monoclinic Co1 Fe7 (P2/m, No. 10) ((100) in-plane biaxial strain of +1.6%, no out-of-plane cell relaxation) was studied in DFT-PBE, where its net magnetic moment equals 2.35 μB/atom.

hexagonal Fe2 Se1 Te1 (P-6m2, No. 187) (constrained to the Cd<sub>2</sub>SeTe lattice) was studied in DFT-PBE, where its net magnetic moment equals 1.71 μB/atom.

Within DFT-PBE, rhombohedral Ba3 Ir1 Mn2 O9 (R3m, No. 160) is found to have a net magnetic moment of 0.07 μB/atom.

PVO4 (Cmmm) (+1.2% biaxial strain in the (001) plane) was studied in DFT-r2SCAN, where its net magnetic moment equals 0.00 μB/atom.

Within DFT-PBE, cubic Bi4 Gd1 La3 Pt4 (P-43m, No. 215) (uniaxially strained by +1.5% along [001], zero transverse strain) is found to have a net magnetic moment of 0.58 μB/atom.

Within r2SCAN+rVV10, cubic Fe3 Mn1 (Pm-3m, No. 221) is found to have a net magnetic moment of 3.02 μB/atom.

Within DFT-PBEsol, ZnNi2O4 (Fd-3m) is found to have a net magnetic moment of 0.29 μB/atom.

Within DFT-PBEsol, CoZnO3 (R-3) is found to have a net magnetic moment of 0.20 μB/atom.